Calculated properties

hybrid DFT (HSE06) run on Sn₅MnSe₆ (space group C2/m, monoclinic), (001) facet, a half layer of Sn termination above Se, from the bulk band edges finished: IP = 4.1 eV
hybrid DFT (HSE06) run on Sr2MgWO6 (space group I4/m), (100) surface, ending in O over O, from the bulk band edges finished: IP = 7.3 eV
hybrid DFT (HSE06) run on Ge₅Si₁₁ (space group Cm, monoclinic), (100) facet, GeSi₃ termination above Ge₂Si₂, GeSi₃ and GeSi₃, from the bulk band edges finished: IP = 5.1 eV
hybrid DFT (HSE06) run on SrLaO₄ (space group Cm, monoclinic), (100) facet, O termination above O, O and La, from the bulk band edges finished: IP = 7.2 eV
hybrid DFT (HSE06) run on InTeCl (space group P2₁/c, monoclinic), (010) facet, Cl termination above In, from the bulk band edges finished: IP = 7.3 eV
hybrid DFT (HSE06) run on Ca3Mn2O7 (space group Cmc21), (100) surface, ending in O over Ca, from the bulk band edges finished: IP = 5.1 eV
hybrid DFT (HSE06) run on half-Heusler TiPtSn (space group F-43m), (100) surface, ending in TiSn over Pt, from the bulk band edges finished: IP = 4.8 eV
hybrid DFT (HSE06) run on GeVO4 (space group I41md), (310) surface, ending in 2 O over 2 O, GeV and 2 O, from the bulk band edges finished: IP = 8.2 eV
DFT (r2SCAN) run on stannite SnMnCu₂Se₄ (space group I4̄2m, tetragonal), (103) facet, a half layer of Cu termination above Se and Mn, from the bulk band edges finished: IP = 5.4 eV
hybrid DFT (HSE06) run on MgHgCd2Se4 (space group I-42m), (001) surface, ending in half a plane of Cd over 2 Se, from the bulk band edges finished: IP = 6.0 eV
r2SCAN+rVV10 run on Nb₃Se₅Cl₇ (space group P2₁/m, monoclinic), (001) facet, Se termination above Nb, 2 Cl, 2 Cl and Cl, from the bulk band edges finished: IP = 6.1 eV
hybrid DFT (HSE06) run on Bi₂Mg₂Ba (space group P3̄m1, trigonal), (101̄0) facet, a half layer of Ba termination above MgBi, from the bulk band edges finished: IP = 3.0 eV